- α-cristobalite SiO2(101) with 4.9 single silanols per nm², band of the rock of CH3 bonded to O (4 modes per cell) at the reacting site after the step O-H* + Si(nPr)(OMe)3 → O-Si(nPr)(OMe)2* + MeOH, 1.6 nm² cell: r2SCAN+rVV10 (remark: such values missed their lab check in r2SCAN+rVV10; the product may have lower forms) ω_harm (intensity-weighted mean) 1204 cm⁻¹, harmonic frequency of the deuterated isotopologue (D replacing H) 932 cm⁻¹
- gaseous GaClBr, name: bromochlorogallium: ωB97X-D3(BJ) harmonic frequency ω_1 (of 3 modes, lowest first) 101 cm⁻¹, harmonic frequency ω_2 (of 3 modes, lowest first) 292 cm⁻¹, harmonic frequency ω_3 (of 3 modes, lowest first) 414 cm⁻¹